CaYCuSTe2 (space group Cmcm), Bi substituting for Te, 1 in 12
functional: vdW-DF2
remark: doubtful
total spin magnetic moment of the cell: 0.124 μ_B
maximum local spin moment: 0.025 μ_B

GaB4P5 (space group Imm2), neutral P vacancy (next to 2 B and 2 Ga), 30-atom cell
functional: r2SCAN+D3(BJ)
total spin magnetic moment of the cell: 1 μ_B
maximum local spin moment: 0.198 μ_B

Li6CoO4 (space group P42/nmc), Na substituting for Li (site 2 of 2), 1 in 24
functional: r2SCAN
total spin magnetic moment of the cell: 12 μ_B
maximum local spin moment: 2.474 μ_B

cubic Rb3OI (space group Pm-3m, no. 221), S_I center, 1 out of 8
functional: PBEsol
total spin magnetic moment of the cell: 1 μ_B
maximum local spin moment: 0.131 μ_B

post-perovskite MgGeO3, Ni_Mg center, 1 out of 6
functional: PBEsol
total spin magnetic moment of the cell: 2 μ_B
maximum local spin moment: 1.507 μ_B

tetragonal AlZr6Mg (space group P4/mmm, no. 123), Mn_Mg center, 1 out of 4
functional: r2SCAN+rVV10
remark: doubtful
total spin magnetic moment of the cell: 3.88 μ_B

SrCu2O2 (space group Fddd), Se substituting for Cu, 1 in 12
functional: mBEEF
total spin magnetic moment of the cell: 1 μ_B
maximum local spin moment: 0.285 μ_B

trigonal ZnHgCd4S6 (space group P3m1, no. 156), Va_Cd^× center (site 4 of 4), 36-atom host supercell
functional: DD-r2SCANH
remark: doubtful
total spin magnetic moment of the cell: 0.500 μ_B
maximum local spin moment: 0.113 μ_B